Task: estimate the DFT-r2SCAN result for the Ga dopant occupying Si site 1 in layer 2 of an amorphous Ti0.62(Si,Ge)0.38 contact to Si0.5Ge0.5 (1 Ge and 3 Si nearest neighbors, sample 3).
Answer: volume change on adding the dopant 0.528 Å³, post-dopant-removal residual energy 0.0011 eV and size of the volume change retained after the dopant is taken out 0.026 Å³

Q: What does PET-MAD (a learned potential) give for the Si hop along Si³⁺–C–O (C on a second Si³⁺ site) in a-SiO2 with an O vacancy (entry 6, d(Si–Si) = 2.32 Å, ∠Si–O–Si = 155°) at a strain of -1.0%?
A: The reaction energy ΔE for the diffusion step is -3.17 eV and the migration barrier height ΔEm is 0.709 eV.